Q: What does r2SCAN give for LaSc2Al2 (100) [P4/mbm] (slab thickness = 17.0 Å)?
A: The avg. NN distance r_NN is 2.968 Å, the film thickness (nucleus to nucleus) is 15.62 Å and the minimum interatomic distance is 2.900 Å.

Q: What does PBEsol give for a (100) thin film of KLiS (about 13 Å thick, with sodium in place of the outermost potassium)?
A: The avg. NN distance r_NN is 2.605 Å, the thickness t measured between outermost atomic centres is 10.47 Å and the nearest-neighbor distance between a substituted site and the rest of the film is 2.746 Å.

Task: estimate the r2SCAN result for the (110) surface of Mg4ScRh5 [P4/mmm] (8.8 Å film).
Answer: avg. NN distance r_NN 2.645 Å, film thickness (nucleus to nucleus) 6.859 Å and minimum interatomic distance 2.606 Å

Task: estimate the HSE06 result for YLuO3 (0001) [R-3] (slab thickness = 14.9 Å).
Answer: avg. NN distance r_NN 2.171 Å, film thickness (nucleus to nucleus) 13.54 Å and minimum interatomic distance 2.055 Å